Calculated properties

BiSn<sub>2</sub>Ga (space group I-42d, No. 122) was studied in GGA-PBEsol, where its density equals 6.41 g/cm³, its energy above competing phases equals 80 meV/atom and its states at Fermi level equals 0.13 per eV per atom.

natisite-type TiNa<sub>2</sub>GeO<sub>5</sub> (gap: HSE06) was studied in the Bethe-Salpeter equation (on r2SCAN's bands, from HSE06's gap), where its photon energy of the first bright exciton (counted from HSE06's gap) equals 4.23 eV.

the (20-1) Al<sub>4</sub>SiO<sub>8</sub> surface (space group C2/m, No. 12) was studied in r²SCAN, where its surface energy equals 1.2 J/m2.

Within r2SCAN+U, Na3Ni2SbO6 (space group C2/m) is found to have a largest atomic moment of 1.70 μB, a magnetisation of 0.00 T and a lead of parallel spins over the best other order of -2 meV per magnetic atom.

MoZrO<sub>4</sub> (space group I4<sub>1</sub>/amd, No. 141) was studied in r²SCAN, where its net moment equals 0.0 μB/atom.

orthorhombic CoLa<sub>2</sub>O<sub>4</sub> was studied in r2SCAN+U, where its net moment equals 0.0 μB/atom.

Sn<sub>3</sub>Ni<sub>2</sub>La<sub>3</sub> (space group Cmcm, No. 63) was studied in GGA-PBEsol, where its net moment equals 0.0 μB/atom.

The (001) surface of Ta3Nb13 (space group Amm2) was studied in r²SCAN, where its surface energy equals 2.3 J/m2.